Calculated properties

r2SCAN predicts that the fluorine-magnesium pair (F_O–Mg_Si) in low quartz (silicon(IV) oxide) (total magnetization (μB): 0 for q = +1, 1 for q = 0) (remark: it has rearranged away from the named sites; the spin is unsure; one charge would lose its carrier to a band; this method missed its lab check) has a trap level E_t − E_v (+1/0) of -0.07 eV and a trap depth E_c − E_t (+1/0) of 6.68 eV.
rev-vdW-DF2//r²SCAN+rVV10 predicts that the etch step (*Si)(*SiH)2Si• + CHF3(g) → (*Si)(*SiH)2SiF + CHF2(g) (the dangling bond taking F from CHF3) on H/Si(110) at a coverage of one H on every top-layer Si atom (simulation cell of 1.25 nm²) (remark: r2SCAN+rVV10 missed its lab check on barriers; semilocal DFT tends to lower or remove radicals' barriers) has an energy barrier from the adsorbed reactants to the transition state of 0.97 eV, a transition-state energy relative to the separated reactants of 0.80 eV, a backward barrier from the surface-bound products of 1.21 eV and an overall energy barrier (largest increase from any state to a subsequent one, including desorption) of 0.97 eV.
r²SCAN on HSE06 geometries predicts that the strontium-vacancy pair (Sr_Hf–V_O) in hafnium zirconate in Pc (polar orthorhombic phase, Hf and Zr in alternate (001) planes, charge -1, spin 1/2, on the O site with 2 Hf and 1 Zr at a mean 2.11 Å, about C1 symmetry, nucleus: Sr with 7 O at 2.33 to 2.89 Å, part of the defect, 3.67 Å from the atom with the most spin) (remark: the isotropic part lacks core polarization) has an a_iso(⁸⁷Sr) of -76.7 MHz and a dipolar hyperfine coupling constant T of ⁸⁷Sr (A∥ = a_iso + 2T) of -6.90 MHz.
binary-encounter-Bethe (BEB) theory on G0W0 levels//ωB97X-D3(BJ) predicts that gaseous Ti(OtBu)4 (name: tetrakis(tert-butoxo)titanium) (remark: not checked against measurements) has a total ionization cross section at an incident electron energy of 10 eV of 0.153 Å², a total ionization cross section at an incident electron energy of 12 eV of 1.45 Å², a total ionization cross section at an incident electron energy of 15 eV of 6.78 Å², a total ionization cross section at an incident electron energy of 20 eV of 19.8 Å², a total ionization cross section at an incident electron energy of 30 eV of 38.7 Å² and a total ionization cross section at an incident electron energy of 50 eV of 54.5 Å².
HSE06 on r²SCAN geometries predicts that a Zn atom (with a share of the trapped electrons; neighbours O at 2.01, 2.04 and 2.09 Å; nearest metal In at 2.84 Å; 1.75 Å from the defect) at an O vacancy holding one H (charge -1; as H on metal; the missing O was bonded to 2 In and 2 Zn; nearest metals Zn at 1.8 Å, In at 1.8 Å, Zn at 2.3 Å, In at 2.3 Å and Zn at 3.3 Å) in amorphous oxide of In and Zn in the atomic ratio 2:1 (remark: such values missed their lab check; a learned potential made the glass; the structure isn't a minimum in HSE06; it may ionize in a larger cell; metals trap two of the electrons, and in HSE06 such forms are almost never as stable as charge +1) has a ⁶⁷Zn quadrupole coupling constant (C_Q) of 23.6 MHz and a η_Q of 0.65.
PBEsol gives an ordered substitutional alloy with Sc occupying 1/8 of the Ga sites in gallium mononitride in P6₃mc (WZ structure, P3m1 Ga₇ScN₈ cell, charge state q = 0, tension ∥ [0001], other σ_ij = 0) a Cauchy stress at 1% tensile strain of 2.71 GPa, a Cauchy stress at 2.5% tensile strain of 6.93 GPa, a Cauchy stress at 5% tensile strain of 13.8 GPa, a Cauchy stress at 7.5% tensile strain of 20.1 GPa, a Cauchy stress at 10% tensile strain of 25.5 GPa and a Cauchy stress at 12.5% tensile strain of 29.0 GPa.
HSE06 predicts that technetium on the germanium site (Tc_Ge) in argutite (germanium oxide) (charge +2, spin 1/2, about D2h symmetry, nucleus: Tc with 6 O at 1.88 Å, part of the defect and with the most spin) (remark: transition-metal guests' couplings missed their lab check; the orbital term is left out, and may be large) has an A_iso(⁹⁹Tc) of -251 MHz and a ⁹⁹Tc dipolar hyperfine constant b (A∥ = a + 2b) of -136 MHz.
LDA gives perovskite CaTiO₃ with 1 Bi and 1 K for Ca per 8 formula units (0 K clamped monodomain response, lowest-energy atomic arrangement found, zero-stress geometry in Pm, axes a_pc ≤ b_pc ≤ c_pc) (remark: the same calculation in r2SCAN+rVV10 missed its lab check; the perovskite cell's tilts and polarity may come from its cation order; functionals give different space groups; seems to include a switch that may be irreversible; the cell is polar, so this may be a frozen ferroelectric's response; r2SCAN+rVV10 overestimates undoped CaTiO3's permittivity) a large-signal ε_r (E ∥ b, ±1 MV/cm) of 290, a polarization change ΔP along b under a field of 1 MV/cm applied in the stiffer sense of 9.10 μC cm⁻², an energy storage density at 1 MV/cm along b, in the stiffer direction of 4.20 J/cm³, a field-induced polarization at 1 MV/cm along b in the softer sense of 42.13 μC cm⁻² and an energy storage density at 1 MV/cm along b, in the softer direction of 4.82 J/cm³.
r²SCAN + T-matrix and Boltzmann transport predicts that Co on In's site in ZnInGaO4 in R3m (ordered model, charge +1, 1 unpaired electron, no free-carrier scattering, 1e20 defects/cm³) (remark: this method missed its lab check on dopants that give free carriers; leaves out scattering by the defect's spin or reorientation; the change in the bonds probably reaches beyond the atoms calculated; the real, disordered material conducts heat much less well) has an average inverse relaxation time for phonon-defect scattering at 0.5 THz (mass term only) of 0.0037 ns⁻¹, an average inverse relaxation time for phonon-defect scattering at 1 THz (mass term only) of 0.057 ns⁻¹, an average inverse relaxation time for phonon-defect scattering at 1.5 THz (mass term only) of 0.29 ns⁻¹, an average inverse relaxation time for phonon-defect scattering at 2 THz (mass term only) of 0.68 ns⁻¹, an average inverse relaxation time for phonon-defect scattering at 3 THz (mass term only) of 12 ns⁻¹ and an average inverse relaxation time for phonon-defect scattering at 4 THz (mass term only) of 13 ns⁻¹.
HSE06//r²SCAN+rVV10 predicts that a single Zn adatom on a MoTe₂ monolayer (remark: the same calculation in r2SCAN+rVV10 missed its lab check on barriers) has a hopping diffusion barrier E_hop along the lowest-barrier direction of 0.019 eV.
transition-state theory on PBEsol predicts that a single Pt adatom at a B step (with a triangular microfacet) of Zr(0001) (remark: the same calculation in r2SCAN+rVV10 missed its lab check on barriers) has a hop-over (roll-over) step-descent rate per path at 25 °C of 1.3e-13 s⁻¹, a hop-over (roll-over) step-descent rate per path at 100 °C of 1.5e-08 s⁻¹, a hop-over (roll-over) step-descent rate per path at 250 °C of 0.0089 s⁻¹ and a hop-over (roll-over) step-descent rate per path at 400 °C of 14 s⁻¹.
RPBE//r²SCAN+rVV10 predicts that the reaction SiH2(NEt2)2 → SiH2(NEt2)* + NEt2* (dissociative adsorption) on bare α-Al2O3(0001) (in-plane supercell area of 1.37 nm²) (remark: not checked against measurements) has an adsorption energy prior to reaction (negative values indicate binding) of -1.11 eV, an E_rxn of the product vs. separated reactants of 0.11 eV and a reaction energy referenced to the separated reactants, for the most favourable site found of 0.17 eV.
r²SCAN+rVV10 predicts that a gain peak (mostly the symmetric N-H stretch of hydrogen-bonded NH2 bonded to Si) in the infrared difference spectrum (after less before, reacting groups only, field normal to the surface, 20 cm-1 line width) of the step N-H* + Ru(EtCp)(dmpd) → N-Ru(EtCp)* + Hdmpd (dmpd = 2,4-dimethylpentadienyl) on β-Si₃N₄(0001) surface terminated with 6.0 NH₂ and 6.0 NH per nm² (in-plane cell area of 1.5 nm²) (remark: such values missed their lab check in r2SCAN+rVV10; the product may have lower forms) has a harmonic wavenumber of 3421 cm⁻¹.
optB88-vdW//rev-vdW-DF2 gives the reaction 3 Ni(Me-amd)2(g) + SiHCl3(g) → Ni3Si(s) + 6 CH3NCCH2(g) + 6 HCN(g) + 8 H2(g) + 3 HCl(g) (Me-amd: N,N'-dimethylacetamidinate) (remark: this method missed its lab check, putting depositions too far uphill) an electronic energy change of the reaction, ΔE of 18.86 eV, a free energy of reaction, ΔG_r, at 200 °C and a partial pressure of 1 bar for each gas of 2.82 eV, a free energy of reaction, ΔG_r, at 300 °C and a partial pressure of 1 bar for each gas of 0.06 eV and a free energy of reaction, ΔG_r, at 400 °C and a partial pressure of 1 bar for each gas of -2.72 eV.
r²SCAN ΔSCF on r²SCAN+rVV10 geometries predicts that a surface Zr atom (bonded to 6 O, and to C of the adsorbate; 1.8 Å below the adsorbate-free surface's top heavy atom) beside intact adsorbed AlEt3 on hydroxylated m-ZrO₂(-111) slab with 4.5 bridge-bonded OH per nm² of surface (surface coverage 0.75 nm⁻²) (remark: its lab check passed, but had no case like this; a bond of the surface opens; less sure for a transition metal in a compound) has an initial-state component of the Zr 3d5/2 binding energy shift with respect to the substrate line of 0.05 eV.
harmonic transition-state theory on optB88-vdW//rev-vdW-DF2 predicts that the reaction Ir(hfac)(a) → Ir(CF₃C(O)CC(CF₃)O)(a) + H(a) on Ir(100) (hfac: hexafluoroacetylacetonate) (remark: the same calculation in rev-vdW-DF2 missed its lab check on barriers) has a log10(k_f/s⁻¹) at 200 °C of 5.6, a log10(k_f/s⁻¹) at 300 °C of 7.1, a log10(k_f/s⁻¹) at 400 °C of 8.1 and a base-10 logarithm of the per-site reverse rate constant in s⁻¹ at 300 °C and unit coverages of 2.6.